Calculated properties

| crystal | symmetry | system | theory | remark | result | experiment |
|---|---|---|---|---|---|---|
| Fe5Ge | #164 | - | DFT (PBEsol) | without LO-TO splitting | top zone-centre optical mode 297 cm^-1 | - |
| SrBaTi2N4 | #99 | - | DFT (PBEsol) | - | ΔHf -1.5 eV/atom | - |
| In3AlSb4 | #115 | - | r2SCAN meta-GGA | - | V/N 34 Å3/atom | - |
| RhIn2 | #123 | - | r²SCAN-L | - | ΔHf -0.4 eV/atom | - |
| Fe4Co2Al3Si3 | #44 | - | HSE06 hybrid DFT | - | ΔHf -0.2 eV/atom | - |
| B1 ZrC | - | +1% uniaxial deformation along [111] | SG4 | without LO-TO splitting | top zone-centre optical mode 449 cm^-1 | unstrained ZrC (Fm-3m): zone-centre TO phonon 13 THz, or 434 cm⁻¹ (zone-centre optical mode, TO and LO not distinguished) |
| NbWB2 | #26 | - | PET-OMat-S (machine-learned potential) | without LO-TO splitting | top zone-centre optical mode 638 cm^-1 | - |
| TaRuNiCu | #47 | - | PET-OMat-S (machine-learned potential) | - | bulk modulus 218 GPa | - |
| Nb4Se3S5 | #8 | - | r²SCAN+D3(BJ) | - | DOS near EF (about ±0.4 eV) 0.518 states/eV per atom; highest zone-center phonon frequency of the computed cell 378.2 cm^-1; excess enthalpy over a mechanical mixture of P-3m1 NbSe2 and P-3m1 NbS2 -0.002 meV/atom | - |
| Sc3Ru2Cu | #123 | - | PET-MAD-S 1.6 (machine-learned potential) | - | lowest zone-centre optic mode frequency (negative when imaginary) 85.86 cm^-1 | - |
| Hf4AgGa | #97 | - | DFT (PBEsol) | - | ΔHf -0.2 eV/atom | - |
| W2SSe3 | #164 | - | PET-MAD-S 1.6 (machine-learned potential) | doubtful: it includes the strain energy of another functional's geometry | ΔHf -0.4 eV/atom | - |
| ZnCuP2O7 | #1 | - | PBEsol+U | - | largest on-site spin moment 0.759 μ_B | - |
| ScCuOTe | #129 | - | DFT (PBEsol) | - | ΔHf -1.7 eV/atom | - |
| CaMgAu2In2 | #164 | using the SrMgAu2In2 cell parameters | r2SCAN meta-GGA | - | computed bandgap 0.0 eV | - |
| Na2HOCl | P21/m | - | MACE-MPA-0 (machine-learned potential) | - | Debye temperature from elastic constants 258.1 K | - |
| PbHg5S2Te4 | P3m1 | - | DFT-LDA | doubtful: it includes the strain energy of another functional's geometry | ΔHf -0.1 eV/atom | - |
| InCu2Sn4 | R-3m | - | DFT (PBEsol) | - | V/N 23 Å3/atom | - |
| In3PAsSb | #8 | - | DFT (PBEsol) | - | V/N 29 Å3/atom | - |
| Ba2IrZnO6 | #225 | pressurized to 12 GPa | MACE-MPA-0 (machine-learned potential) | not the ground state | lowest zone-centre optic mode frequency (negative when imaginary) 110.2 cm^-1 | - |
| Ba2MgSb2 | Cmc21 | - | DFT (PBEsol) | doubtful | static dielectric constant ε0 17 | - |
| Sn2SiGe3 | #8 | - | PBEsol+SOC | doubtful: it includes the strain energy of another functional's geometry | ΔHf 0.1 eV/atom | - |
| GaScIn2N4 | #139 | pressurized to 8 GPa | DFT (PBEsol) | - | computed bandgap 1.0 eV | - |
| In3GaSe3S | #8 | - | HISS | - | computed bandgap 1.7 eV | - |